Computed values

compound & symmetry & case & theory & ionization potential [eV] \\
\hline
AgCuIn2S4 & I-4 & (101) surface, ending in Ag over S, from the bulk band edges & r2SCAN & 5.34 \\
orthorhombic yttrium fluoride & No. 62 & (101) face, F-terminated, with F beneath, from the bulk band edges & r2SCAN & 9.72 \\
lead polonide & No. 225 & (110) face, terminated by half a plane of PbPo, with PbPo beneath, from the bulk band edges & r²SCAN+rVV10 & 4.66 \\
manganese tungstate & No. 13 & (011) face, O-terminated, with Mn beneath, from the bulk band edges & r²SCAN+U & 5.46 \\
Na2BaMg(PO4)2 & P-3 & (10-10) surface, ending in O over NaPO, from the bulk band edges & r2SCAN & 7.26 \\
ZnSnSbAs & No. 9 & (110) face, terminated by half a plane of Sb, with Zn beneath, from the bulk band edges & r²SCAN+rVV10 & 4.47 \\
CaTiO3 & Cmcm & (110) surface, ending in 2 O over O and Ca, from the bulk band edges & HSE06 & 7.15 \\
Mg$_{2}$Ni$_{3}$O$_{8}$ & No. 12 & (110) face, O-terminated, with O and Mg beneath, from the bulk band edges & HSE06 & 8.08 \\
Cu$_{2}$Ga$_{2}$Te$_{3}$Se & No. 5 & (001) face, Cu-terminated, with Te beneath, from the bulk band edges & HSE06 & 5.17 \\
CdZn$_{4}$S$_{5}$ & No. 156 & (11$\bar{2}$0) face, CdZn$_{4}$S$_{5}$-terminated, with CdZn$_{4}$S$_{5}$ beneath, from the bulk band edges & HSE06 & 6.34 \\
Sr2ZnAsN & P21/m & (10-1) surface, ending in As over Sr, from the bulk band edges & r2SCAN & 3.38 \\
ZnMnAl$_{4}$Se$_{8}$ & No. 81 & (100) face, terminated by 2 Se (out of 3 Se), with MnAl$_{2}$ beneath, from the bulk band edges & HSE06 & 7.38 \\
Ba$_{5}$Ru$_{2}$O$_{10}$ & No. 194 & (10$\bar{1}$0) face, terminated by half a plane of Ba$_{4}$O$_{2}$, with 2 O beneath, from the bulk band edges & r2SCAN & 3.24 \\
α-germanium telluride & - & (11$\bar{2}$0) face, terminated by half a plane of GeTe, with GeTe beneath, from the bulk band edges & HSE06 & 4.64 \\
In$_{2}$SiF$_{6}$ & No. 69 & (013) face, In-terminated, with F, F and SiF$_{2}$ beneath, from the bulk band edges & HSE06 & 5.80 \\
Ag$_{2}$Ga$_{2}$TeSe$_{3}$ & No. 5 & (20$\bar{1}$) face, Ag-terminated, with Se beneath, from the bulk band edges & HSE06 & 5.66 \\